{"compound": "amorphous SiO2 with 4.1 Si-CH3 per nm²", "system": "O atom (in a molecule with no bond to the surface; bonded to C and Si; one of 3 alike) of intact adsorbed SiPh(OMe)3, coverage 0.69 per nm²", "method": "r2SCAN ΔSCF on r2SCAN+rVV10 geometries", "remark": "not checked against measurements; one small patch, and a learned potential made the glass", "core-level O 1s binding-energy shift (relative to O bonded to C and Si in gaseous SiPh(OMe)3) [eV]": -0.79, "initial-state part of the O 1s shift (relative to O bonded to C and Si in gaseous SiPh(OMe)3) [eV]": -0.09, "final-state (screening) part of the O 1s shift (relative to O bonded to C and Si in gaseous SiPh(OMe)3) [eV]": -0.70}